1. Nb_4/β-Mo2N(001) (bare surface), lowest-energy flat-lying configuration: GGA-PBEsol shortest Nb-Nb distance in the cluster 2.57 Å, shortest bond length to surface N 2.02 Å, net atomic charge summed over the cluster, Bader method 1.07 e, Σm_Hirshfeld over the cluster atoms (spin only) 0.0 μB, cluster–support adhesion energy, E_adh (gas-phase cluster fixed in the adsorbed geometry as reference, positive for binding) 13.71 eV
2. Nb_6 on O-terminated TiN(111), O filling every site of the next N layer, lowest-energy flat-lying configuration: r2SCAN+rVV10 (remark: an idealized termination) shortest Nb-Nb distance in the cluster 2.32 Å, shortest bond length to surface O 2.04 Å, net atomic charge summed over the cluster, Bader method 3.24 e, Σm_Hirshfeld over the cluster atoms (spin only) 0.1 μB, cluster–support adhesion energy, E_adh (gas-phase cluster fixed in the adsorbed geometry as reference, positive for binding) 10.36 eV
3. a 4-atom Nb cluster on bare β-Si3N4(0001), lowest flat-lying form: r2SCAN+rVV10 (remark: the surface is metastable, as it has a lower form) shortest Nb-Nb distance in the cluster 2.37 Å, shortest bond length to surface N 2.00 Å, net atomic charge summed over the cluster, Bader method 4.30 e, Σm_Hirshfeld over the cluster atoms (spin only) 3.7 μB, cluster–support adhesion energy, E_adh (gas-phase cluster fixed in the adsorbed geometry as reference, positive for binding) 21.14 eV
4. Nb ad-cluster of 4 atoms on Co(0001), most stable 3D or vertical isomer: RPBE shortest Nb-Nb distance in the cluster 2.50 Å, shortest bond length to surface Co 2.43 Å, net atomic charge summed over the cluster, Bader method 1.55 e, Σm_Hirshfeld over the cluster atoms (spin only) 0.2 μB, cluster–support adhesion energy, E_adh (gas-phase cluster fixed in the adsorbed geometry as reference, positive for binding) 9.48 eV